Calculations on the reaction O-H* + SiH3(NSi2H6) → O-SiH2(NSi2H6)* + H2 (first ligand exchange) on amorphous SiO2 with 4.1 OH/nm² (1.45 nm² surface cell) with r2SCAN+rVV10 (remark: one patch of a glass that a learned potential made) yield a Bader charge of the reacting Si atom at the transition state of 3.00 e.

Calculations on a Ga atom (bonded to 4 O at 1.80 to 1.92 Å) in low-density a-InGaZnO4 (ρ = 4.75 g/cm³) (quenched sample no. 1, free of defects) with HSE06 on r2SCAN geometries (remark: such values missed their lab check; a learned potential made the glass) yield a quadrupole coupling C_Q of ⁷¹Ga of -22.7 MHz.

Calculations on the reaction RuO4(g) + 8 HCOOH(g) → Ru(s) + 8 CO2(g) + 4 H2(g) + 4 H2O(g) with optB88-vdW//rev-vdW-DF2 (remark: this method missed its lab check, putting depositions too far uphill) yield an electronic reaction energy of -6.36 eV, a reaction free energy with each gas at 1 bar (200 °C) of -11.10 eV, a reaction free energy with each gas at 1 bar (300 °C) of -11.93 eV and a reaction free energy with each gas at 1 bar (400 °C) of -12.76 eV.

Calculations on an O atom (in a molecule with no bond to the surface; bonded to H and C; accepting an H bond from O, donating an H bond to O) of intact adsorbed hexafluoroacetylacetone (enol) on α-Al2O3 (0001) (hydroxylated, bridging OH: 15.3 nm⁻²) (θ = 0.73 nm⁻²) with PBEsol ΔSCF on r2SCAN+rVV10 geometries (remark: its lab check passed, but had no case like this; at best metastable, as a reacted form is lower; less sure, as electrons probably drifted into a level that the hole pulls down) yield a core-level O 1s binding energy (from the vacuum level of the adsorbate-free surface, calibrated to one measured line) of 539.09 eV and a core-level O 1s binding-energy shift (relative to the substrate's own line) of 4.75 eV.

With r2SCAN, we obtain for the complex formed by a substitutional In impurity and a substitutional Ga impurity (In_Si–Ga_Si) in diamond cubic elemental silicon (lowest-energy structure taken separately for each charge) (remark: the pair may not be bound) a relaxation volume (charge -2, Fermi level at the valence band top) of 13.8 Å³, a relaxation volume (charge -2, Fermi level at the conduction band bottom) of 19.5 Å³, a slope of the formation energy with tensile biaxial strain in the (001) plane (charge -2, Fermi level at the valence band top) of -106 meV/%, a slope of the formation energy with tensile strain under uniaxial stress along [110] (charge -2, Fermi level at the valence band top, minimum over orientations) of -52 meV/% and a slope of the formation energy with tensile strain under uniaxial stress along [110] (charge -2, Fermi level at the valence band top, maximum over orientations) of -47 meV/%.

Calculations on diffusion of interstitial Ti in HfO2 (hafnium(IV) oxide) in Pca2_1 (path: the lowest for long-range travel along one line, charge +2) with r2SCAN (remark: depends on the cell's size; a change of spin could lower the barrier; the supercell may bias an open shell's anisotropy; not checked against measurements) yield a migration barrier at a hydrostatic volume change of -1.5% of 2.790 eV, a migration barrier at a hydrostatic volume change of +1.5% of 2.868 eV, a migration barrier at -2% biaxial strain in the (001) plane of 2.858 eV, a migration barrier at +2% biaxial strain in the (001) plane of 2.826 eV, a migration barrier at -1% strain under uniaxial stress along [100] of 2.844 eV and a migration barrier at +1% strain under uniaxial stress along [100] of 2.823 eV.

Calculations on a surface Ti atom (bonded to 5 N, and to N of the adsorbate; 0.1 Å below the adsorbate-free surface's top heavy atom) beside intact adsorbed trimethyl(pyrrolidino)silane on pristine TiN (100) facet (θ = 0.86 nm⁻²) with r2SCAN ΔSCF on r2SCAN+rVV10 geometries (remark: its lab check passed, but had no case like this) yield a core-level Ti 2p3/2 binding-energy shift (relative to the substrate's own line) of 0.18 eV, an initial-state part of the Ti 2p3/2 shift (relative to the substrate's own line) of 0.28 eV and a final-state (screening) part of the Ti 2p3/2 shift (relative to the substrate's own line) of -0.10 eV.

With rev-vdW-DF2, we obtain for Mo(CH3C(O)CC(CH3)O)(ads) on Mo(110) a net Bader charge on the adsorbate of -1.25 e, a work function change on adsorption (one adsorbate per 1.12 nm²) of -0.66 eV and a highest harmonic wavenumber of the adsorbate of 3052 cm-1.